formula & symmetry & case & method & formation energy [eV/atom] & experimental value \\
\hline
Ta$_6$Ir$_2$Pt$_5$Sn$_7$ & P1 & - & DFT (r2SCAN) & -0.6 & - \\
IrPt$_2$ & P-3m1 & NSP calculation & DFT (r2SCAN) & 0.1 & - \\
β-Bi$_2$O$_3$ & - & - & HSEsol & -1.2 & Bi2O3 (P21/c): formation enthalpy -138 kcal/mol (298 K) \\
orthorhombic CdP$_2$ & - & - & DFT (r2SCAN) & -0.2 & - \\
Ra$_3$SiO & Pnma & - & r2SCAN+rVV10 & -1.3 & - \\
elpasolite Rb$_2$NaFeF$_6$ & - & - & r2SCAN+U & -3.0 & - \\
ZnReSiO2N2 & P-4m2 & - & DFT (r2SCAN) & -1.2 & - \\
CsPa$_3$O$_2$N$_4$ & P-3m1 & - & r2SCAN+rVV10 & -2.4 & - \\
Nb$_3$InC$_2$ & P6$_3$/mmc & - & DFT (r2SCAN) & -0.6 & - \\
LiMgScTeO$_6$ & R3 & - & DFT (r2SCAN) & -2.4 & - \\
LiMgFeCr2VO8 & P-1 & - & DFT (r2SCAN) & -2.4 & - \\
Bi2Pt2O7 & Fd-3m & - & r2SCAN+rVV10 & -1.0 & - \\
NaSrPd6Si & F-43m & - & DFT (r2SCAN) & -0.5 & - \\
Bi2Ir & P31m & - & DFT (r2SCAN) & 0.0 & - \\
Eu$_3$GaO & P4/mbm & - & DFT (r2SCAN) & -1.5 & - \\
KY$_2$Bi$_{20}$Cu$_{12}$O$_{24}$Se$_{10}$ & Pmm2 & - & r2SCAN+rVV10 & -1.1 & - \\
LiPt$_3$ & Cmmm & - & DFT (r2SCAN) & -0.5 & - \\
GeV2O4(OH)2 & Pnma & - & r2SCAN+U & -2.0 & - \\
Ta4CsTe6 & P-1 & - & r2SCAN+rVV10 & -0.5 & - \\
CsOH & Pnna & - & hybrid DFT (HSE06) & -1.3 & CsOH (Cmcm): formation enthalpy -97.2 kcal/mol (298 K) \\
Tl$_3$AsO$_4$ & P6$_3$ & - & hybrid DFT (HSE06) & -1.1 & - \\
UCoGa5 & P4/mmm & - & DFT (r2SCAN) & -0.4 & - \\
Ti5Ru2O2 & I4/mmm & - & DFT (r2SCAN) & -1.6 & - \\
Cs2BaCaH6 & Fm-3m & - & DFT (r2SCAN) & -0.5 & - \\
Hf$_3$CoIrCuInSb$_2$ & P3m1 & - & DFT (r2SCAN) & -0.6 & - \\
MnGaGe & P4/nmm & - & DFT (r2SCAN) & -0.1 & - \\
Cu$_5$Si & C2/m & - & DFT (r2SCAN) & 0.0 & - \\
Y$_{10}$Ir$_3$Pd$_{27}$ & I4/m & - & DFT (r2SCAN) & -0.8 & - \\
Ti3Si2N6 & R-3m & - & DFT (r2SCAN) & -1.6 & - \\
PbBi$_2$O$_4$ & P2 & - & optB86b-vdW & -1.3 & - \\
ZnGaAlGeP$_4$ & I-4 & - & r2SCAN+rVV10 & -0.4 & - \\
V$_2$TeO$_8$ & P-3 & - & r2SCAN+U+rVV10 & -1.8 & - \\